Calculated properties

When calcite-type scandium orthoborate (at 6 gigapascals) is calculated with GW (G0W0@PBE), the theoretical minimum direct energy gap is 7.066 eV.

When Al₂GaIn₃Sb₆ in #8 (biaxial ε_∥ = +1.6%, (100) plane) is calculated with PBE (remark: doubtful: the gap is so narrow that the bands may be crossed or inverted), the theoretical minimum direct energy gap is 0.037 eV.

We ran PBE+D4 on AlAs₃Ga₂ in #156 and found that its theoretical minimum direct energy gap is 0.729 eV.

When MoSSe in #187 (under biaxial strain of -2.25% in the (0001) plane, other dimensions fixed) is calculated with HSE06, the theoretical minimum direct energy gap is 1.740 eV.